Computed values

Q: What does r²SCAN+rVV10 give for Sn5PSe4 [I4/mmm]?
A: The abs. cross section per particle volume (small sphere in water, 400–700 nm) is 8.6 μm²/μm³ and the abs. cross section per particle volume (small sphere in water, 700–1350 nm) is 2.9 μm²/μm³.

Q: What does r2SCAN give for Al2CaGe2O8 [P-3]?
A: The me* in the ab plane is 0.44 m_e and the electron m* (∥ c) is 0.49 m_e.

Q: What does r2SCAN give for Bi2Gd3O8 [Cm]?
A: The number of 5d electrons per gadolinium atom in filled states is 1.2, the occupied Gd 5d band center relative to the valence band maximum is -3.37 eV, the number of 4f electrons per gadolinium atom in filled states is 7.1, the occupied Gd 4f band center relative to the valence band maximum is -3.28 eV, the number of 6s electrons per bismuth atom in filled states is 1.6 and the occupied Bi 6s band center relative to the valence band maximum is -8.80 eV.

Q: What does HSE06 give for LaRhGeSi [P21/m]?
A: The computed band-gap energy is 0.0 eV.

Task: estimate the r2SCAN result for CaTa2O6 [P42/mnm].
Answer: Ta–O nearest-neighbor distance 1.99 Å and Ca–O nearest-neighbor distance 2.23 Å

Task: estimate the r²SCAN+rVV10 result for Na3CeAc2S6 [C2/m].
Answer: total magnetic moment per atom 0.1 Bohr magnetons per atom

Task: estimate the r2SCAN result for Au2FeZr6 [P-62m].
Answer: computed band-gap energy 0.0 eV

Task: estimate the r²SCAN shifted to the HSE06 gap result for Ag3AsS3 [R3c].
Answer: computed absorption onset relative to the band gap 0.67 eV, absorption threshold for vertical transitions at α = 10 μm⁻¹ 3.02 eV, α at 589 nm (direct transitions only) 0.00 per μm and photovoltaic efficiency limit of a 0.5 μm film from direct optical transitions 7.4 %

Task: estimate the r2SCAN result for ScNiSn [Pnma].
Answer: mean Bader effective charge QB of Sc 1.55 e, mean Bader effective charge QB of Ni -0.91 e and mean Bader effective charge QB of Sn -0.65 e

Q: What does r2SCAN give for InPtPdY [P6_3mc]?
A: The single-crystal elastic constant C11 is 181 GPa, the single-crystal elastic constant C12 is 112 GPa, the single-crystal elastic constant C13 is 88.7 GPa, the single-crystal elastic constant C33 is 161 GPa and the single-crystal elastic constant C44 is 38.8 GPa.

Q: What does r2SCAN give for K3TmSb2O6 [P-3m1]?
A: The Sb–O nearest-neighbor distance is 1.93 Å, the Tm–O nearest-neighbor distance is 2.22 Å and the K–O nearest-neighbor distance is 2.84 Å.

Q: What does r2SCAN give for Sr2PdCu3Ga4 [P-4m2]?
A: The volume per atom is 19 A^3/atom.

Q: What does r²SCAN+rVV10 give for Rb2Li2P2Se6 [C2/m]?
A: The mean Bader effective charge QB of Rb is 0.83 e, the mean Bader effective charge QB of Li is 0.88 e, the mean Bader effective charge QB of P is 0.41 e and the mean Bader effective charge QB of Se is -0.71 e.

Task: estimate the r2SCAN result for Al2In2Ba [I4/mmm].
Answer: reflectivity at 450 nm 66 %, reflectivity at 550 nm 61 %, reflectivity at 633 nm 59 % and reflectivity at 650 nm 59 %

Task: estimate the r2SCAN result for RuSnCa2O6 [P2_1/c].
Answer: abs(m_spin) on Ru (SOC) 1.13 Bohr magnetons

Q: What does r2SCAN give for Pt4Sc3Ge4 [Immm]?
A: The computed band gap with SOC is 0.00 eV.

Q: What does r²SCAN+rVV10 give for C2H8NNaO6P2 [P-1]?
A: The mean Bader effective charge QB of Na is 0.90 e, the mean Bader effective charge QB of C is -0.43 e, the mean Bader effective charge QB of P is 3.64 e, the mean Bader effective charge QB of O is -1.53 e, the mean Bader effective charge QB of N is -1.17 e and the mean Bader effective charge QB of H is 0.38 e.

Task: estimate the r2SCAN result for triclinic W2La2O9.
Answer: number of 2p electrons per oxygen atom in filled states 4.8 and occupied O 2p band center relative to the valence band maximum -2.27 eV

Q: What does r2SCAN give for Mn3VTa2 [P4/mmm]?
A: The N_5d(EF) of Ta in states/(eV·Ta atom) is 0.12, the N_3d(EF) of V in states/(eV·V atom) is 0.20 and the N_3d(EF) of Mn in states/(eV·Mn atom) is 0.21.

Task: estimate the r2SCAN result for CaZrAs2O8 [C2/m].
Answer: average QTAIM atomic volume of Ca 12.7 Å3, average QTAIM atomic volume of Zr 10.1 Å3, average QTAIM atomic volume of As 7.8 Å3 and average QTAIM atomic volume of O 16.3 Å3

Task: estimate the r²SCAN+rVV10 result for PaLaK2Se4 [P2/m].
Answer: total magnetic moment per atom 0.2 Bohr magnetons per atom

Q: What does r2SCAN give for Zn2Au8Ca [C2/m]?
A: The single-crystal elastic constant C46 is 8.1 GPa.

Q: What does r2SCAN give for HfGeS [P4/nmm] (remark: metallic, and in good metals electrons carry most of the heat)?
A: The electron thermal conductivity ke at 300 K (WF law) is 34 W m-1 K-1, the ratio of bulk to shear moduli (K/G) is 1.49, the speed of longitudinal sound waves is 5.29 km s⁻¹, the shear-wave speed cs is 3.15 km s⁻¹, the Debye sound velocity vD is 3.49 km s⁻¹, the characteristic Debye temperature Θ is 401 K and the minimum phonon thermal conductivity is 0.96 W m-1 K-1.

Task: estimate the r²SCAN+rVV10 result for PdTeO3 [P21/m].
Answer: volume per atom 15 A^3/atom